Simulation summary

Formula, Space group, System, Theory, Result
trigonal SrMnWO6 (strontium manganese tungsten oxide), "P312, No. 149", -, BEEF-vdW, computed band gap 1.83 eV
monoclinic Fe2CoMn3 intermetallic, "P2/m, No. 10", at 12 gigapascals, BLYP, net moment 0.00 μB/atom
monoclinic C2H6Te6, "P21/c, No. 14", -, HSE06+D3(BJ), computed band gap 0.00 eV
rhombohedral Mn2Fe3Pt3 intermetallic, "R3m, No. 160", at 3 gigapascals, DFT (PBEsol), change in volume -1.496 %